First-principles data

- interstitial H near the interface of amorphous ZrO2 on amorphous Al2O3, 2.7 Å into the amorphous Al2O3 from interface 1, bonded to 1 O at charge +1, bonded to 1 Al at charge -1: HSE06 (remark: one site in one model; shallow levels aren't counted) stable charge state at the a-ZrO2 VBM 1 e, charge state of lowest formation energy at the conduction band minimum of amorphous ZrO2 -1 e